Simulation summary

Q: What does HSE06 on r2SCAN geometries give for an O atom (bonded to 4 Zn; 2.56 Å from the defect) at an O vacancy (charge +2; the missing O was bonded to 1 In, 1 Ga and 2 Zn; nearest metals Zn at 1.9 Å, Ga at 2.1 Å, Zn at 2.5 Å, In at 3.0 Å and Ga at 3.1 Å) in amorphous InGaZnO4 (remark: such values missed their lab check; a learned potential made the glass; the sign means little, as η is near 1)?
A: The ¹⁷O C_Q is -2.13 MHz.